We ran PBE on Nb2C (P-3m1, No. 164) (under an applied pressure of 3 GPa) (remark: doubtful) and found that its Drude plasma energy (mean over directions) is 3.046 eV and its Drude plasma energy (along c) is 3.168 eV.
We ran PBE on antiperovskite Sc3BIn (Pm-3m) and found that its Drude plasma energy (mean over directions) is 2.568 eV, its resistivity times mean free path, ρλ (mean over directions) is 17.72 10⁻¹⁶ Ω m², its Poisson's ratio (Hill average) is 0.215, its longitudinal speed of sound in a polycrystal is 6.006 km/s, its transverse speed of sound in a polycrystal is 3.619 km/s and its elastic Debye temperature is 434.4 K.